Computed values

With HSE06 hybrid DFT, we obtain for iron substituting for gallium near the interface of amorphous Al2O3 on amorphous InGaZnO4 (0.4 Å from interface 2 in a-InGaZnO4, coordinated by 5 O) (remark: one site in one model; this method missed its lab check) an isotropic Fe-57 hyperfine coupling of the atom with the most spin (charge state +1) of -10.8 MHz.